PBEsol+U predicts that NaCuHgSnSe4 (space group I-4) (-1.2% biaxial strain in the (110) plane) (remark: doubtful: the gap is so narrow that the bands may be crossed or inverted) has a theoretical band gap of 0.1 eV.
M05 predicts that RbGeP (space group R3m) has a theoretical band gap of 2.1 eV.
GW (G0W0 from PBEsol) gives Li₂BaGeSe₂S₂ (space group Fmm2) a theoretical band gap of 3.2 eV.
HSE06 predicts that C49 TiSi₂ (space group Cmcm) (uniaxial [001] strain of +4.5%) has a theoretical band gap of 0.0 eV. When unstrained TiSi2 (C49, Cmcm) is measured, the band gap is 0 eV (metallic, no gap).